- BN (boron nitride) in F4̄3m, Mg(B)–V(N) complex, charge state -2: r2SCAN (remark: such values missed their lab check; the ground state's spin is unsure) initial-state N 1s binding-energy shift from the perfect crystal (mean over 2 atoms 2.3 Å from the defect's centre, the lower in value of 2 sorts there) -2.88 eV, initial-state N 1s binding-energy shift from the perfect crystal (one atom 2.3 Å from the defect's centre, the higher in value of 2 sorts there) -2.72 eV, initial-state N 1s binding-energy shift from the perfect crystal (one atom 2.6 Å from the defect's centre, the lower in value of 2 sorts there) -2.46 eV, initial-state N 1s binding-energy shift from the perfect crystal (mean over 2 atoms 2.6 Å from the defect's centre, the higher in value of 2 sorts there) -0.90 eV, initial-state N 1s binding-energy shift from the perfect crystal (one atom 2.7 Å from the defect's centre) -2.52 eV, initial-state N 1s binding-energy shift from the perfect crystal (one atom 3.0 Å from the defect's centre) -1.01 eV
- amorphous In-Ga-Zn-O (In:Ga:Zn = 3:2:1), In atom (bonded to 5 O; to 6 O without the defect; 3.88 Å from the defect) at an O vacancy holding two H (charge +2; as one H on metal and a hydroxyl; the missing O was bonded to 1 In, 1 Ga and 1 Zn; nearest metals Zn at 1.9 Å, Ga at 1.9 Å, In at 2.3 Å, Ga at 3.3 Å and In at 3.7 Å): LAK on r2SCAN geometries (remark: such values missed their lab check, which had only other elements; a learned potential made the glass) quadrupole coupling C_Q of ¹¹⁵In -157 MHz
- aqueous cleavage of the Si-O bond of Si(OH)3-OC2H5 (a cluster model of deposited SiO2) by water (helped by H3PO4), extra explicit waters: 3, etchant: 1 M, mechanism: associative: ωB97M-V/SMD//B3LYP-D4 (remark: this method missed its lab check; the change with temperature is unreliable) Gibbs energy barrier at 80 °C (largest rise from the reactants or any minimum reached first) 79.3 kJ/mol, log10 of the Eyring rate per bond in s⁻¹ (80 °C, 1 mol/L of etchant) 1.1, Gibbs energy barrier at 160 °C (largest rise from the reactants or any minimum reached first) 98.3 kJ/mol, log10 of the Eyring rate per bond in s⁻¹ (160 °C, 1 mol/L of etchant) 1.1
- clean Si(001)-2×1, band of the Ge-Si stretch of SiH2 bonded to Cl and Ge (mixed with the motion of the slab's own bonds; one mode per cell) at the reacting site after the step SiH3Cl(g) → SiH2Cl* + H* (at the two atoms of one dimer (bare Si and bare Ge)), 2.4 nm² cell: PBEsol (remark: the product may have lower forms) mean length of the stretching bonds 2.374 Å
- aqueous HF-assisted H₂O₂ oxidation of the Si-H bond of SiH₂(GeH₃)-H, a cluster model for SiGe, multi-step oxidation pathway, 3 extra explicit waters, 1 mol L⁻¹ pre-associated etchant: ωB97M-V/C-PCM//B3LYP-D4 (remark: this method missed its lab check) Gibbs energy of the reactant complex relative to the separated reactants (25 °C) 36.4 kJ/mol, Gibbs energy of the first transition state relative to the separated reactants (Si-O forms and 4 H transfers, 25 °C) 119.2 kJ/mol, Gibbs energy of the intermediate relative to the separated reactants (adduct, 25 °C) 112.1 kJ/mol, Gibbs energy of the second transition state relative to the separated reactants (H-O forms, Si-H breaks and O-O breaks, 25 °C) 142.9 kJ/mol, Gibbs energy of the product complex relative to the separated reactants (25 °C) -389.3 kJ/mol
- Ru growth on Ru(101̄1) by thermal ALD, half-cycle A: Ru(dmbd)(CO)₃, half-cycle B: O₃, doses: 10 Pa for 2 s then 100 Pa for 10 s, with 5 s purges, dmbd: 2,3-dimethylbutadiene: a mean-field microkinetic model on rev-vdW-DF2 (worse than guessing on published processes) (remark: this model missed its lab check; the precursor already loosens a ligand as it lands; the model has no sink for the precursor's carbon, so any that stays limits growth; saturation is unsure, as dense layers rebuild the surface; self-limited growth) net Ru growth per cycle (300 °C) 2.8 atoms/nm², net Ru growth per cycle (400 °C) 4.2 atoms/nm²
- oxidation of the Ge–Ge bond in the germanium cluster model GeH₂(GeH₃)–GeH₃ by HO₂⁻ in aqueous solution, [etchant] = 1 mol/L, no additional explicit waters, single-step oxidation: PBE0-D3(BJ)/SMD//B3LYP-D4 (remark: this method missed its lab check; with so few waters the separated reactants lie too high, so the etchant seems too reactive) Gibbs energy of the reactant complex relative to the separated reactants (25 °C) 25.1 kJ/mol, Gibbs energy of the transition state relative to the separated reactants (2 Ge-O bonds form, Ge-Ge breaks and O-O breaks, 25 °C) 73.4 kJ/mol, Gibbs energy of the product complex relative to the separated reactants (25 °C) -315.9 kJ/mol
- VN in P-6m2, Ag migration by the vacancy mechanism, on N's site, paired with a vacancy of N: r2SCAN Bader charge of Ag (in the lowest state) -0.35 e, magnetic moment of Ag (in the lowest state) 0.02 μB, relaxation volume (in the lowest state) 13.8 Å³, shortest Ag-V distance (in the lowest state) 2.27 Å, shortest Ag-N distance (in the lowest state) 2.31 Å
- Sc–O bond cleavage in ScF₂(H₂O)-OSc(OH)₂(H₂O) (a cluster model of Sc₂O₃) by H₃PO₄ in aqueous solution, with 3 extra explicit water molecules and 1 M etchant, route where the new group first attaches to the metal: PBE0-D3(BJ)/SMD//B3LYP-D4 (remark: this method missed its lab check; the metal has fewer neighbors than in many solids, so may react far more easily than its film; the metal may hold too few waters; ωB97M-V's barriers on metals are below measured ones; forms with a further bridge, which can be much lower, were left out) Gibbs energy barrier at 25 °C (largest rise from the reactants or any minimum reached first) 41.4 kJ/mol, log10 of the Eyring rate per bond in s⁻¹ (25 °C, 1 mol/L of etchant) 5.5
- reaction Mo((CH3)3CN)2(N(CH3)2)2* → Mo((CH3)3CN)2(N(CH3)2)* + N(CH3)2* on Si-terminated tetragonal MoSi2(112) precovered with 3.6 I per nm², periodic surface cell of 1.65 square nanometres: r2SCAN+rVV10//rev-vdW-DF2 (remark: the same calculation in rev-vdW-DF2 missed its lab check on clean surfaces' barriers; any barrier to entering the layer is left out; no saddle was found on the path) energy of the proposed path's top relative to the gas-phase reactant -2.11 eV
- α-quartz silicon(IV) oxide in P3₂21, Ga(Si)–S(O) complex, charge +2, spin 1/2, about C1 symmetry, nucleus: O with 2 Si at 1.62 Å, 2.86 Å from the atom with the most spin: r2SCAN on HSE06 geometries quadrupole coupling eQVzz/h of ¹⁷O -5.11 MHz, net spin on the atom (in its Voronoi cell) 0.033 electrons
- zinc-blende GaP in F-43m, Si on Ga's site next to Si on Ga's site, charge +1, C2v symmetry: HSE06 at r2SCAN's lattice mean distance from Si to 4 P neighbours (for the other of the defect's two Si, 64-site cell, one k-point) 2.286 Å, mean distance from Si to 4 P neighbours (for one of the defect's two Si, 64-site cell, one k-point) 2.286 Å